crystal & case & method & remark & result \\
\hline
SiHBr(a) → SiH(a) + Br(a) on the Si-terminated (10$\bar{1}$2) face of TaSi$_2$ & - & rev-vdW-DF2 & not checked against measurements; the surface itself rearranges & reaction energy (each species adsorbed separately) -0.39 eV \\
one W atom on a free-standing trigonal-prismatic (1H) MoTe$_2$ monolayer lacking one Te atom in the upper face and the Te atom directly beneath it & - & HSE06+rVV10 on r2SCAN+rVV10 geometries & the same calculation in r2SCAN+rVV10 missed its lab check; the top is a crossing of two electronic states & energy relative to the free atom (at the transition state for passing through) -5.34 eV; energy relative to an adatom on the pristine sheet (at the transition state for passing through) -3.65 eV \\
SiF2 adsorbed on Si-terminated Mo5Si3(110) & - & rev-vdW-DF2 & this method missed its lab check on binding energies & harmonic free energy of adsorption at 10 Pa (200 °C) -0.94 eV; harmonic free energy of adsorption at 10 Pa (300 °C) -0.68 eV; harmonic free energy of adsorption at 10 Pa (400 °C) -0.44 eV \\
the aqueous cleavage of the Si-Si bond of Si(OH)3-SiH3 (a cluster model of silicon) by two HF & 3 further explicit waters, etchant at 1 mol/L, its parts already together, associative path & ωB97M-V/C-PCM//B3LYP-D4 & this method missed its lab check & Gibbs energy barrier at 25 °C (largest rise from the reactants or any minimum reached first) 90.0 kJ/mol; log10 of the Eyring rate per bond in s⁻¹ (25 °C, 1 mol/L of preassociated etchant) -3.0 \\